DFT results

β-N4Si3, C_Si-V_Si, charge 0, spin 1, about C1 symmetry, nucleus: N with 2 Si at 1.70 to 1.72 Å, with the most spin | r2SCAN on HSE06 geometries (remark: the ground state is unsure; in a test radical the isotropic part was over 25% off the all-electron value) | isotropic ¹⁴N hyperfine coupling a: 30.3 MHz | axial ¹⁴N hyperfine coupling b (A∥ = a + 2b): 16.7 MHz
heavily doped GaAs (F-43m) with 3.12% substitution of As by Te ([Te] = 6.9×10²⁰ cm⁻³), ordered array of charge-neutral dopants, undoped r2SCAN cell parameters, dopant point group -43m | r2SCAN (remark: not checked against measurements) | mean nearest-neighbor distance of Te: 2.677 Å | displacement of Te from the lattice site: 0.00 Å | mean nearest-neighbor distance of the replaced atom in the undoped host: 2.454 Å
amorphous InGaZnO4 of low density (5.24 g/cm³), In atom (bonded to 5 O; 3.52 Å from the defect) at an O vacancy (charge +2; the missing O was bonded to 1 In, 1 Ga and 1 Zn; nearest metals In at 2.2 Å, Zn at 2.7 Å, Ga at 2.8 Å, Zn at 3.0 Å and Zn at 3.2 Å) | r2SCAN (remark: such values missed their lab check, which had only other elements; a learned potential made the glass; the sign means little, as η is near 1) | quadrupole coupling C_Q of ¹¹⁵In: 148 MHz | field-gradient asymmetry η: 0.92
uncovered (0001) face of alpha-phase Al2O3, reaction NH3 → NH2* + H* (dissociative adsorption), in-plane supercell area 1.37 nm² | rev-vdW-DF2//r2SCAN+rVV10 (remark: r2SCAN+rVV10 missed its lab check on barriers) | activation barrier (from the adsorbed state): 0.86 eV | transition-state energy (relative to the separated reactants): -0.81 eV | reverse barrier: 0.02 eV
amorphous In-Ga-Zn-O (In:Ga:Zn = 3:1:1), O atom (of those within 4 Å) whose 1s level changes most at interstitial H (charge -1) | LAK on r2SCAN geometries (remark: such values missed their lab check; a learned potential made the glass; most sites include a lasting rearrangement of the glass; most sites probably have a lower form) | size of the quadrupole coupling C_Q of ¹⁷O (mean over 16 sites): 3.57 MHz | size of the quadrupole coupling C_Q of ¹⁷O (lowest of 16 sites): 1.99 MHz | size of the quadrupole coupling C_Q of ¹⁷O (highest of 16 sites): 4.69 MHz | scatter (1σ) of the size of the quadrupole coupling C_Q of ¹⁷O (over 16 sites): 0.96 MHz
the gas-phase dissociative electron attachment e⁻ + IrH(chd) → Ir(chd)⁻ + H, chd: 1,3-cyclohexadiene | PBE0-D3(BJ)//ωB97X-D3(BJ) (remark: not checked against measurements) | thermochemical threshold energy at 0 K: 3.02 eV
an extra Mo atom in amorphous Ti38B25N37, relaxed from the largest voids, mean over sites | r2SCAN (remark: a learned potential made the glass) | Bader charge of Mo (at the easiest hop's saddle): 0.75 e | Bader volume of Mo (at the easiest hop's saddle): 15.5 Å³ | magnetic moment of Mo (at the easiest hop's saddle): 0.1 μB | distance from Mo to its nearest atom (at the easiest hop's saddle): 2.06 Å
gaseous CuO, name: copper monoxide | ωB97M-V//ωB97X-D3(BJ) | O 2p share of the extra electron's orbital in the relaxed anion: 85 % | Cu 3d share of the extra electron's orbital in the relaxed anion: 9 % | share of the extra electron's orbital in the relaxed anion that lies outside the free atoms' occupied shells: 6 % | root-mean-square radius of the extra electron's orbital in the relaxed anion: 1.2 Å
amorphous In-Ga-Zn oxide (In:Ga:Zn = 2:2:1), Ga atom (bonded to 5 O at 1.87 to 2.24 Å), defect-free, quenched sample 2 | r2SCAN with semicore states (remark: such values missed their lab check; a learned potential made the glass) | quadrupole coupling C_Q of ⁷¹Ga: -24.9 MHz
monoclinic HfO2, Sr_Hf, μ_tot(q = 0) = 0 μB, μ_tot(q = -1) = 1 μB, q = 0 in a metastable atomic configuration | DD-r2SCAN (remark: one charge is never the lowest (negative U); the host also self-traps holes; such values missed their lab check) | vertical photoionization energy (hole release from charge 0): 5.86 eV
α-cristobalite SiO2(101) with 4.9 single silanols per nm², C atom (in C8H20MoN3; bonded to 3 H and C; one of 6 alike) of the adsorbed product of the step O-Mo(NtBu)2(NMe2)* + NH3 → O-Mo(NtBu)2(NH2)* + HNMe2 (earlier: Mo(NtBu)2(NMe2)2 binds at O-H and loses NMe2 as HNMe2), coverage 0.61 per nm² | PBEsol ΔSCF on r2SCAN+rVV10 geometries (remark: its lab check passed, but had no case like this; the product may have lower forms) | core-level C 1s binding energy (from the vacuum level of the adsorbate-free surface, calibrated to one measured line): 290.17 eV
gaseous WCl5(NHMe2), name: pentachloro(dimethylamine)tungsten | binary-encounter-Bethe (BEB) theory on Hartree-Fock orbitals with an ωB97M-V threshold (remark: not checked against measurements; its ionization threshold is unsure; Hartree-Fock's electronic state may differ from DFT's) | total electron-impact ionization cross section at 10 eV: 0.136 Å² | total electron-impact ionization cross section at 12 eV: 0.369 Å² | total electron-impact ionization cross section at 15 eV: 2.68 Å² | total electron-impact ionization cross section at 20 eV: 8.76 Å² | total electron-impact ionization cross section at 30 eV: 17.5 Å² | total electron-impact ionization cross section at 50 eV: 24.9 Å²
surface step H2* + I* → HI* + H* over N/Ti-terminated TiN(100) | harmonic transition-state theory on rev-vdW-DF2 (remark: this method missed its lab check on barriers; no saddle, and the path may rise further) | log10 of the forward rate constant in s⁻¹ (200 °C, per site at unit coverages): -6.4 | log10 of the forward rate constant in s⁻¹ (300 °C, per site at unit coverages): -3.1 | log10 of the forward rate constant in s⁻¹ (400 °C, per site at unit coverages): -0.9 | log10 of the backward rate constant in s⁻¹ (300 °C, per site at unit coverages): 13.0
the gas-phase dissociation SnCl2(NH3) → SnCl(NH3) + Cl | PBE0-D3(BJ)//ωB97X-D3(BJ) (remark: not checked against measurements) | bond dissociation energy at 0 K: 4.13 eV
capacitor at V = 0 (film: wurtzite AlN (0001), both electrodes: TaC (111) with C termination), tFE = 8 cation layers, TaC (rock salt) strained to the FE, abrupt interfaces, single domain | RPBE on r2SCAN+rVV10 geometries (remark: the same calculation in r2SCAN+rVV10 missed its lab check; includes any change in the interface's bonding) | change in the electron barrier on polarization switching (pointing away from the electrode minus toward it): -1.60 eV
gas-phase dissociative ionization e⁻ + SiCl2(SMe) → SiCl(SMe) + Cl⁺ + 2 e⁻ | B2GP-PLYP-D3(BJ)//ωB97X-D3(BJ) (remark: not checked against measurements) | thermochemical threshold energy at 0 K: 15.71 eV
few-layer WSe2 (N = 3) in the AbA CaC AbA configuration, stacking order: bottom → top, anions: uppercase | rev-vdW-DF2 (remark: not checked against measurements) | lattice constant (fixed at the lone layer's): 3.299 Å | interlayer binding energy (per interface): 22.38 meV/Å² | electrostatic potential step (vacuum above minus below): 0.0 mV | out-of-plane 2D polarization (positive upward): 0.000 pC/m
IrSi (space group Pnma, no. 62), C bound to the Ir vacancy, C surrounded by 3 Si and 1 Ir, including the cost of creating the vacancy, relative to C in diamond and pure elemental Ir | r2SCAN (remark: not checked against measurements) | solution energy (without zero-point energy): 3.86 eV
clean Si-Co-Si trilayer-terminated CoSi2(111), surface Co atom (bonded to 7 Si, and to Si of the adsorbate; 0.4 Å below the adsorbate-free surface's top heavy atom) beside reacted SiHMe3 (split into C3H9Si (on Co) and H (on Co and Si)), adsorption density 0.91 nm⁻² | RPBE ΔSCF on r2SCAN+rVV10 geometries (remark: its lab check passed, but had no case like this; other products may be lower) | core-level Co 2p3/2 binding-energy shift (relative to the substrate's own line): -0.05 eV
ferroelectric Pca2_1 HfO2(001) film sandwiched between V(110) electrodes under short-circuit conditions, abrupt single-domain model, 8 cation planes across the film, bcc V lattice-matched to the film by strain, cubic fluorite as the polarization reference | PBEsol on r2SCAN+rVV10 geometries (remark: the same calculation in HSE06 missed its lab check) | electron barrier (interface that the polarization points away from): 1.15 eV | electron barrier (interface that the polarization points toward): 0.87 eV | hole barrier (interface that the polarization points away from): 3.21 eV | hole barrier (interface that the polarization points toward): 3.49 eV
bare Si(100), with buckled dimers (p(2×2)), C atom (bonded to 3 H and O) of intact adsorbed MeOH, coverage 0.85 per nm² | r2SCAN on r2SCAN+rVV10 geometries (remark: less sure, as electrons probably drifted into a level that the hole pulls down) | Bader charge of C (with the core hole, counting its charge): -0.68 e | adsorbate's gain of Bader electrons with the core hole (which overstates the charge transfer): 0.30
an isolated pair of neutral Cu and Sb atoms, lowest electronic state found, classical scattering by the repulsive part of the potential, Sb striking Cu at rest, by laboratory energy | scalar-relativistic r2SCAN (remark: not checked against measurements) | nuclear stopping cross section (at 292 eV): 572 eV Å² | nuclear stopping cross section (at 875 eV): 1110 eV Å² | nuclear stopping cross section (at 2916 eV): 2020 eV Å² | nuclear stopping cross section (at 8748 eV): 3220 eV Å²
tetragonal SrTiO3 (space group I4/mcm), Y on Ti's site, charge -1, atom: Ti with 6 O at 1.85 to 2.01 Å, 3.9 Å from the defect | PBEsol ΔSCF on r2SCAN geometries (remark: such values missed their lab check, which had only other elements) | core-level Ti 2p binding-energy shift (relative to the perfect crystal): -0.06 eV
zinc blende GaN doped with 8.33% Yb on the cation sites, stress-free, Ga44Yb4N48 SQS supercell, one configuration | LDA (remark: not checked against measurements) | lattice constant a: 4.508 Å
dmbd adsorbed on Ru(0001), dmbd: 2,3-dimethylbutadiene | RPBE//rev-vdW-DF2 (remark: the same calculation in rev-vdW-DF2 missed its lab check on binding energies) | harmonic free energy of adsorption at 10 Pa (200 °C): 0.64 eV | harmonic free energy of adsorption at 10 Pa (300 °C): 0.94 eV | harmonic free energy of adsorption at 10 Pa (400 °C): 1.23 eV
4H-CSi (space group P63mc, no. 186), Au_Si, 4H structure, defect on Si_h with net charge -1 and 2 unpaired electrons, carrier scattering not included, 1e20 defects per cm³, mean over crystal directions | HSE06 (partly with r2SCAN force constants) + T-matrix and Boltzmann transport (remark: the same calculation in r2SCAN missed its lab check on dopants that give free carriers; leaves out scattering by the defect's spin or reorientation; from a small supercell, whose images affect the defect strongly; the force constants are rough) | lattice thermal conductivity at 300 K (with only the defect's mass change): 142 W/(m K)
Au (space group Fm-3m), B migration by the interstitial mechanism, path: the lowest for long-range travel | r2SCAN | migration barrier: 0.61 eV
2×1 H/Si(001) surface with one Sb atom dimerized with the first atom, reaction H* + H* → H2(g) (recombinative desorption) at neighbouring atoms of two dimers in one row (Si-H and Si-H), H-free Sb, 2.36 nm² cell | transition-state theory on rev-vdW-DF2//r2SCAN+rVV10 (remark: r2SCAN+rVV10 missed its lab check on barriers) | log10 of the rate constant of crossing the barrier in s⁻¹ (400 °C): -1.3 | log10 of the rate constant of crossing the barrier in s⁻¹ (600 °C): 2.2 | log10 of the rate constant of crossing the barrier in s⁻¹ (800 °C): 4.5 | log10 of the rate constant of crossing the barrier in s⁻¹ (1000 °C): 6.0
wurtzite GaN (space group P63mc), Co migration by the interstitial mechanism, path: the lowest for long-range travel within one plane, charge +2 | r2SCAN (remark: the supercell may bias an open shell's anisotropy; not checked against measurements) | migration barrier at a hydrostatic volume change of -1.5%: 1.266 eV | migration barrier at a hydrostatic volume change of +1.5%: 1.123 eV | migration barrier at -2% biaxial strain in the (001) plane: 1.194 eV | migration barrier at +2% biaxial strain in the (001) plane: 1.154 eV | migration barrier at -1% strain under uniaxial stress along [100] in the most favourable orientation: 1.155 eV | migration barrier at +1% strain under uniaxial stress along [100] in the most favourable orientation: 1.169 eV
polar Pca2₁ phase of HfO2 with 3.12 cat.% Ba and compensating vacancies on 1.56% of O sites, (001) film, biaxial strain ε = +1%, one quasi-random cation arrangement in a Hf31BaO63 cell | r2SCAN+rVV10 | effective coordination number of Ba: 7.0 | mean bond length of Ba: 2.599 Å | effective coordination number of Hf: 6.6 | mean bond length of Hf: 2.135 Å | effective coordination number of O: 3.3 | mean bond length of O: 2.135 Å
Cu (space group Fm-3m), H-S pair (interstitial H and S on Cu's site), 108-site supercell | r2SCAN (remark: not checked against measurements; only an order of magnitude, with no vibrational entropy) | log10 of the equilibrium pairing constant (the pairs' concentration over the product of the lone atoms', all per host atom, in dilute solution at 100 °C): 1.2 | log10 of the equilibrium pairing constant (the pairs' concentration over the product of the lone atoms', all per host atom, in dilute solution at 400 °C): 1.1
the reaction CHCHCCCHC* → CHCHC* + CCHC* on Ir(211) | RPBE//rev-vdW-DF2 (remark: not checked against measurements) | reaction energy (each species adsorbed separately): -0.32 eV